F2Sr2Te2Zn (#115), +2.4% biaxial strain in the (100) plane / SevenNet-0+D3(BJ) (machine-learned potential) / average volume per atom: 24.4 Å³/atom
Eu2O2Se (P-3m1) / r2SCAN / average volume per atom: 18.6 Å³/atom
Ga4SrY (#216) / LDA / average volume per atom: 19.5 Å³/atom
AgAu2Pd9 (#164) / PET-OMat-S (machine-learned potential) / average volume per atom: 15.9 Å³/atom